Computed values

Crystal & Space group & Case & Theory & Remark & Surface energy [J/m2] \\
\hline
TlScZr$_{2}$Se$_{6}$(0001) surface & P$\bar{3}$1m & - & r2SCAN & may be polar & 0.2 \\
GeSbTe$_{2}$I(0001) surface & P321 & - & r2SCAN+rVV10 & - & 0.1 \\
TaSe3 & P21/m & (20-1) surface & r2SCAN+D4 & - & 0.2 \\
LiZr$_{2}$N$_{3}$(10$\bar{1}$) surface & C2/c & - & r2SCAN & - & 1.2 \\
Ti$_{2}$Co$_{3}$Si(10$\bar{1}$3) surface & P6$_{3}$/mmc & - & r2SCAN & - & 2.5 \\
Ba$_{2}$Nb$_{7}$O$_{6}$N$_{4}$(001) surface & I4/mmm & - & r2SCAN & - & 0.5 \\
Ta$_{9}$Sn$_{3}$N$_{4}$(0001) surface & P$\bar{3}$1m & - & PBEsol & - & 0.2 \\
LiMnPd$_{14}$S$_{16}$(011) surface & C2 & - & r2SCAN & - & 0.8 \\